Calculated properties

Calculations on a substitutional Ge impurity at the N site in β-Si3N4 (at the N site with 3 Si neighbors (average distance 1.73 Å), spin moment 1 μB in the +2 charge state and 0 μB in the +1 charge state) with r²SCAN (remark: one charge is never the lowest (negative U); one charge would lose its carrier to a band; such values missed their lab check) yield an effective phonon energy (charge +2, along the +2/+1 configuration coordinate) of 50 meV, a relaxation energy (charge +1, from the geometry of charge +2) of 0.78 eV, a Huang Rhys factor (charge +1, from the geometry of charge +2) of 11, an effective phonon energy (charge +1, along the +2/+1 configuration coordinate) of 60 meV and an emission width at 0 K (electron capture at charge +2) of 0.59 eV.